SrAlSi5O2N7 (space group P1) was studied in r²SCAN, where its 2p-projected electron count per N site in the occupied bands equals 4.6 and its normalized first moment of the occupied N 2p projected density of states about the VBM equals -3.34 eV.
La2Au4Al3 (space group Cmce) was studied in r²SCAN, where its 5d-projected electron count per La site in the occupied bands equals 2.3, its lanthanum 5d band centre (filled states only, Fermi level at zero) equals -2.70 eV, its 4f-projected electron count per La site in the occupied bands equals 0.2, its lanthanum 4f band centre (filled states only, Fermi level at zero) equals -2.34 eV, its 5d-projected electron count per Au site in the occupied bands equals 9.5 and its gold 5d band centre (filled states only, Fermi level at zero) equals -5.31 eV.
Within r²SCAN, Zr6CO (space group P-31c) is found to have a 4d-projected electron count per Zr site in the occupied bands of 2.9, a zirconium 4d band centre (filled states only, Fermi level at zero) of -1.54 eV, a 2p-projected electron count per C site in the occupied bands of 3.3, a carbon 2p band centre (filled states only, Fermi level at zero) of -3.17 eV, a 2p-projected electron count per O site in the occupied bands of 4.9 and an oxygen 2p band centre (filled states only, Fermi level at zero) of -6.85 eV.
Within r²SCAN, Cu1 Ge1 Ir1 S4 (space group #74) is found to have a 3d-projected electron count per Cu site in the occupied bands of 9.7, a normalized first moment of the occupied Cu 3d projected density of states about the VBM of -1.93 eV, a 4s-projected electron count per Ge site in the occupied bands of 1.4, a normalized first moment of the occupied Ge 4s projected density of states about the VBM of -9.15 eV, a 4p-projected electron count per Ge site in the occupied bands of 2.1 and a 5d-projected electron count per Ir site in the occupied bands of 7.6.
Within r²SCAN, VWCr (space group I4mm) is found to have a 3d-projected electron count per V site in the occupied bands of 3.9, a vanadium 3d band centre (filled states only, Fermi level at zero) of -1.76 eV, a 5d-projected electron count per W site in the occupied bands of 5.0, a tungsten 5d band centre (filled states only, Fermi level at zero) of -2.56 eV, a 3d-projected electron count per Cr site in the occupied bands of 5.2 and a chromium 3d band centre (filled states only, Fermi level at zero) of -1.78 eV.
Within r²SCAN+rVV10, Ca2 Rb2 S6 U1 (space group #12) is found to have a 4p-projected electron count per Rb site in the occupied bands of 6.0, a normalized first moment of the occupied Rb 4p projected density of states about the VBM of -9.95 eV, a 6d-projected electron count per U site in the occupied bands of 2.9, a 5f-projected electron count per U site in the occupied bands of 2.7, a normalized first moment of the occupied U 5f projected density of states about the VBM of -0.90 eV and a 3p-projected electron count per S site in the occupied bands of 4.8.
Within r²SCAN, Ag1 Mo1 O4 Rb1 (space group #11) is found to have a 2p-projected electron count per O site in the occupied bands of 4.8 and a normalized first moment of the occupied O 2p projected density of states about the VBM of -2.85 eV.
Within r²SCAN, Y2IrPtAl4 (space group Amm2) is found to have a 4d-projected electron count per Y site in the occupied bands of 2.0, an yttrium 4d band centre (filled states only, Fermi level at zero) of -2.43 eV, a 5d-projected electron count per Ir site in the occupied bands of 8.2, an iridium 5d band centre (filled states only, Fermi level at zero) of -2.97 eV, a 5d-projected electron count per Pt site in the occupied bands of 9.0 and a platinum 5d band centre (filled states only, Fermi level at zero) of -4.15 eV.
ScZrMoO6 (space group P42nm) was studied in r²SCAN+U, where its 3d-projected electron count per Sc site in the occupied bands equals 1.1, its normalized first moment of the occupied Sc 3d projected density of states about the VBM equals -3.74 eV, its 4d-projected electron count per Zr site in the occupied bands equals 1.7, its normalized first moment of the occupied Zr 4d projected density of states about the VBM equals -4.19 eV, its 4d-projected electron count per Mo site in the occupied bands equals 3.4 and its normalized first moment of the occupied Mo 4d projected density of states about the VBM equals -4.40 eV.
Cr1 Fe1 Ni1 O4 (space group #91) was studied in r²SCAN+U, where its 3d-projected electron count per Ni site in the occupied bands equals 8.2, its normalized first moment of the occupied Ni 3d projected density of states about the VBM equals -2.75 eV, its 3d-projected electron count per Fe site in the occupied bands equals 5.7, its normalized first moment of the occupied Fe 3d projected density of states about the VBM equals -5.70 eV, its 3d-projected electron count per Cr site in the occupied bands equals 4.1 and its normalized first moment of the occupied Cr 3d projected density of states about the VBM equals -2.19 eV.
Ba3 Fe1 O5 (space group #69) was studied in r²SCAN+U, where its 5p-projected electron count per Ba site in the occupied bands equals 5.9, its barium 5p band centre (filled states only, Fermi level at zero) equals -11.43 eV, its 3d-projected electron count per Fe site in the occupied bands equals 5.8, its iron 3d band centre (filled states only, Fermi level at zero) equals -5.27 eV, its 2p-projected electron count per O site in the occupied bands equals 5.2 and its oxygen 2p band centre (filled states only, Fermi level at zero) equals -2.27 eV.
TiNbNi6 (space group P-6m2) was studied in r²SCAN, where its 3d-projected electron count per Ti site in the occupied bands equals 2.9, its titanium 3d band centre (filled states only, Fermi level at zero) equals -2.82 eV, its 4d-projected electron count per Nb site in the occupied bands equals 4.4, its niobium 4d band centre (filled states only, Fermi level at zero) equals -3.58 eV, its 3d-projected electron count per Ni site in the occupied bands equals 8.8 and its nickel 3d band centre (filled states only, Fermi level at zero) equals -2.40 eV.
H1 O8 V3 (space group #11) was studied in r²SCAN+rVV10, where its 3d-projected electron count per V site in the occupied bands equals 2.9, its normalized first moment of the occupied V 3d projected density of states about the VBM equals -3.15 eV, its 2p-projected electron count per O site in the occupied bands equals 4.7, its normalized first moment of the occupied O 2p projected density of states about the VBM equals -2.39 eV, its 1s-projected electron count per H site in the occupied bands equals 0.3 and its normalized first moment of the occupied H 1s projected density of states about the VBM equals -6.33 eV.
Within r²SCAN, Mg1 Pd3 Zn2 (space group #123) is found to have a 4d-projected electron count per Pd site in the occupied bands of 9.6, a palladium 4d band centre (filled states only, Fermi level at zero) of -3.34 eV, a 3d-projected electron count per Zn site in the occupied bands of 10 and a zinc 3d band centre (filled states only, Fermi level at zero) of -7.50 eV.
antiperovskite Co3PdN was studied in r²SCAN, where its 3d-projected electron count per Co site in the occupied bands equals 7.6, its cobalt 3d band centre (filled states only, Fermi level at zero) equals -2.74 eV, its 4d-projected electron count per Pd site in the occupied bands equals 9.4, its palladium 4d band centre (filled states only, Fermi level at zero) equals -2.99 eV, its 2p-projected electron count per N site in the occupied bands equals 4.4 and its nitrogen 2p band centre (filled states only, Fermi level at zero) equals -6.84 eV.
Pt2ZrSi (space group Cmcm) was studied in r²SCAN, where its 5d-projected electron count per Pt site in the occupied bands equals 8.9, its platinum 5d band centre (filled states only, Fermi level at zero) equals -4.43 eV, its 4d-projected electron count per Zr site in the occupied bands equals 3.0, its zirconium 4d band centre (filled states only, Fermi level at zero) equals -3.18 eV, its 3p-projected electron count per Si site in the occupied bands equals 3.0 and its silicon 3p band centre (filled states only, Fermi level at zero) equals -4.95 eV.